DFT results

Task: estimate the r2SCAN + Boltzmann transport result for Sc3MgRu2 (P4/mmm) (remark: this method missed its lab check).
Answer: a-axis phonon-limited resistivity at 673 K 31.7 μΩ·cm, c-axis phonon-limited resistivity at 673 K 24.3 μΩ·cm and average electrical resistivity over crystal directions at 673 K, phonon scattering only 28.8 μΩ·cm

Q: What does r2SCAN + Boltzmann transport give for tetragonal CaNiN (calcium nickel nitride) (P42/mmc, no. 131) (remark: this method missed its lab check)?
A: The a-axis phonon-limited resistivity at 673 K is 7.57 μΩ·cm, the c-axis phonon-limited resistivity at 673 K is 317 μΩ·cm and the average electrical resistivity over crystal directions at 673 K, phonon scattering only is 11.2 μΩ·cm.

Task: estimate the r2SCAN + SOC + Boltzmann transport result for hexagonal NbS (niobium monosulfide) (P-6m2, no. 187) (remark: the same calculation in r2SCAN missed its lab check).
Answer: a-axis phonon-limited resistivity at 673 K 56.6 μΩ·cm, c-axis phonon-limited resistivity at 673 K 31.7 μΩ·cm and average electrical resistivity over crystal directions at 673 K, phonon scattering only 44.9 μΩ·cm

Q: What does RPBE + Boltzmann transport give for B19 AuCd (remark: the same calculation in r2SCAN missed its lab check)?
A: The a-axis phonon-limited resistivity at 673 K is 21.3 μΩ·cm, the ρ_ph along the b axis at 673 K is 26.0 μΩ·cm, the c-axis phonon-limited resistivity at 673 K is 25.2 μΩ·cm and the average electrical resistivity over crystal directions at 673 K, phonon scattering only is 24.0 μΩ·cm.